When a free-standing (111) slab of polar orthorhombic (Pca21) HfO₂ with 2 cation layers (polar axis along c, clean surfaces) is calculated with r²SCAN on r²SCAN+rVV10 geometries (remark: not checked against measurements), the energy of the parent bulk crystal relative to the bulk monoclinic (P21/c) phase is 61.7 meV per cation and the electron potential energy in vacuum outside the positive polar surface minus that outside the negative one is -0.83 eV.

When a free-standing (101) slab of polar orthorhombic (Pca21) Hf₀.₅Zr₀.₅O₂ with 8 cation layers (bare slab with optimized in-plane lattice, c as the polar axis, Hf planes alternating with Zr planes, areas and positive/negative faces defined as cut) is calculated with PBEsol on r²SCAN+rVV10 geometries (remark: not checked against measurements), the energy of the parent bulk crystal relative to the bulk monoclinic (P21/c) phase is 55.2 meV per cation.

We ran PBEsol on r²SCAN+rVV10 geometries on a free-standing (111) film of 8 cation layers cut from cubic (Fm-3m) ZrO2 (bare, held to its symmetry) (remark: not checked against measurements) and found that its energy of the parent bulk crystal relative to the bulk monoclinic (P21/c) phase is 143.3 meV per cation.